Simulation summary

We ran HSE06 hybrid DFT on interstitial Si in 3C-SiC [F-43m] (net spin 1 μB at charge +1 and 0 μB at charge 0) (remark: one charge is never the lowest (negative U); such energies were too low in their lab check) and found that its vertical emission energy if radiative (electron capture at charge +1) is 0.43 eV, its vertical photoionization energy (electron release from charge 0) is 1.00 eV, its vertical emission energy if radiative (hole capture at charge 0) is 1.22 eV and its vertical photoionization energy (hole release from charge +1) is 1.80 eV. When Ge on Al's site next to a vacancy of O in α-Al2O3 [R-3c] (net spin 0 μB at charge +1 and 1 μB at charge 0) is calculated with HSE06 hybrid DFT (remark: such energies were too low in their lab check), the vertical emission energy if radiative (electron capture at charge +1) is 1.05 eV, the vertical photoionization energy (electron release from charge 0) is 3.71 eV, the vertical emission energy if radiative (hole capture at charge 0) is 4.40 eV and the vertical photoionization energy (hole release from charge +1) is 7.07 eV.